1. polar orthorhombic (space group No. 29) Hf<sub>0.5</sub>Zr<sub>0.5</sub>O<sub>2</sub> co-substituted with Al (6.25% of cation sites) and Ga (6.25% of cation sites) plus compensating O-site vacancies (3.12% of O sites), relaxed lattice parameters and positions (zero stress), one Hf<sub>14</sub>Zr<sub>14</sub>Al<sub>2</sub>Ga<sub>2</sub>O<sub>62</sub> SQS, no configurational averaging: DFT-r2SCAN (remark: not checked against measurements; the polar phase is strongly distorted) B<sub>H</sub> 181 GPa, modulus of rigidity (Hill average) 79 GPa
2. ZrO<sub>2</sub>:(La,Cl) in the polar Pca2₁ phase, 3.12% cation-site La and 1.56% anion-site Cl, relaxed lattice parameters and positions (zero stress), one Zr<sub>31</sub>LaO<sub>63</sub>Cl SQS, no configurational averaging: r2SCAN+rVV10 (remark: not checked against measurements) B<sub>H</sub> 199 GPa, modulus of rigidity (Hill average) 103 GPa
3. polar o-ZrO<sub>2</sub> with 9.38% of the cations replaced by Ca and 4.69% of the O sites left vacant as compensation, relaxed lattice parameters and positions (zero stress), one Zr<sub>29</sub>Ca<sub>3</sub>O<sub>61</sub> SQS, no configurational averaging: r2SCAN+rVV10 (remark: not checked against measurements; the polar phase is strongly distorted; uncertain, as one strain is very soft) B<sub>H</sub> 194 GPa, modulus of rigidity (Hill average) 84 GPa
4. ZrO<sub>2</sub> with the monoclinic P21/c structure, Ag acceptors on 6.25% of the cation sublattice, O-site vacancies (4.69%) providing charge compensation, relaxed lattice parameters and positions (zero stress), one Zr<sub>30</sub>Ag<sub>2</sub>O<sub>61</sub> SQS, no configurational averaging: r2SCAN+rVV10 (remark: not checked against measurements) B<sub>H</sub> 179 GPa, modulus of rigidity (Hill average) 81 GPa
5. polar orthorhombic (space group No. 29) HfO<sub>2</sub> with Sc on 6.25% of cation sites, compensating V_O on 1.56% and uncompensated V_O on 1.56% of O sites, relaxed lattice parameters and positions (zero stress), one Hf<sub>30</sub>Sc<sub>2</sub>O<sub>62</sub> SQS, no configurational averaging: DFT-HSE06 (remark: not checked against measurements) B<sub>H</sub> 213 GPa, modulus of rigidity (Hill average) 110 GPa
6. tetragonal (P42/nmc) HfO2 with Nd on 6.25% of the cation sites and compensating vacancies on 1.56% of the O sites, stress-free, one quasi-random Hf30Nd2O63 cell: r2SCAN+rVV10 (remark: not checked against measurements; the tetragonal cell is distorted, and is tetragonal only on average) B<sub>H</sub> 210 GPa, modulus of rigidity (Hill average) 70 GPa
7. HfO<sub>2</sub>:(La,F) in the polar Pca2₁ phase, 3.12% cation-site La and 1.56% anion-site F, relaxed lattice parameters and positions (zero stress), one Hf<sub>31</sub>LaO<sub>63</sub>F SQS, no configurational averaging: DFT-PBEsol (remark: not checked against measurements) B<sub>H</sub> 215 GPa, modulus of rigidity (Hill average) 109 GPa
8. polar orthorhombic (space group No. 29, Pca2_1) HfO<sub>2</sub> containing Mo on 6.25% of cation sites and compensating cation-site vacancies on 3.12% of cation sites, relaxed lattice parameters and positions (zero stress), one Hf<sub>29</sub>Mo<sub>2</sub>O<sub>64</sub> SQS, no configurational averaging: DFT (LDA) (remark: not checked against measurements) B<sub>H</sub> 212 GPa, modulus of rigidity (Hill average) 109 GPa
9. monoclinic (P21/c) ZrO2 with Zn on 9.38% of the cation sites and compensating vacancies on 4.69% of the O sites, stress-free, one quasi-random Zr29Zn3O61 cell: r2SCAN+rVV10 (remark: not checked against measurements) B<sub>H</sub> 180 GPa, modulus of rigidity (Hill average) 78 GPa
10. tetragonal P42/nmc phase of ZrO<sub>2</sub> with Y (3.12% of cation sites) and Sc (3.12% of cation sites), charge-balanced by vacancies on 1.56% of the O sublattice, relaxed lattice parameters and positions (zero stress), one Zr<sub>30</sub>YScO<sub>63</sub> SQS, no configurational averaging: r2SCAN+rVV10 (remark: not checked against measurements) B<sub>H</sub> 189 GPa, modulus of rigidity (Hill average) 73 GPa
11. polar orthorhombic (Pca21) Hf0.5Zr0.5O2 with Y on 6.25% of the cation sites, Ce on 3.12% of the cation sites and compensating vacancies on 1.56% of the O sites, stress-free, one quasi-random Zr15Hf14Y2CeO63 cell: DFT-PBEsol (remark: not checked against measurements) B<sub>H</sub> 207 GPa, modulus of rigidity (Hill average) 97 GPa
12. HfO<sub>2</sub> in the polar orthorhombic Pca2₁ phase with Al on 12.5% of the cation sublattice, layered by filling adjacent cation planes ⊥ b in turn, and charge-compensating vacancies on 3.12% of O sites, fully relaxed Hf<sub>28</sub>Al<sub>4</sub>O<sub>62</sub> supercell: DFT-HSE06 (remark: not checked against measurements) B<sub>H</sub> 191 GPa, modulus of rigidity (Hill average) 97 GPa
13. polar o-Hf<sub>0.5</sub>Zr<sub>0.5</sub>O<sub>2</sub> with 3.12% of the cations replaced by Ca and 1.56% of the O sites left vacant as compensation, relaxed lattice parameters and positions (zero stress), one Zr<sub>16</sub>Hf<sub>15</sub>CaO<sub>63</sub> SQS, no configurational averaging: DFT-PBEsol (remark: not checked against measurements) B<sub>H</sub> 209 GPa, modulus of rigidity (Hill average) 101 GPa
14. polar o-HfO<sub>2</sub> with 9.38% of the cations replaced by Cd and 4.69% of the O sites left vacant as compensation, relaxed lattice parameters and positions (zero stress), one Hf<sub>29</sub>Cd<sub>3</sub>O<sub>61</sub> SQS, no configurational averaging: DFT-HSE06 (remark: not checked against measurements) B<sub>H</sub> 203 GPa, modulus of rigidity (Hill average) 91 GPa
15. polar orthorhombic (Pca21) Hf0.5Zr0.5O2 with Ba on 6.25% of the cation sites and Ta on 12.5% of the cation sites, stress-free, one quasi-random Hf13Zr13Ta4Ba2O64 cell: DFT-PBEsol (remark: not checked against measurements) B<sub>H</sub> 180 GPa, modulus of rigidity (Hill average) 93 GPa
16. polar o-HfO<sub>2</sub> with 18.8% of the cations replaced by Ti, relaxed lattice parameters and positions (zero stress), one Hf<sub>26</sub>Ti<sub>6</sub>O<sub>64</sub> SQS, no configurational averaging: DFT-r2SCAN (remark: not checked against measurements; uncertain, as one strain is very soft) B<sub>H</sub> 104 GPa, modulus of rigidity (Hill average) 89 GPa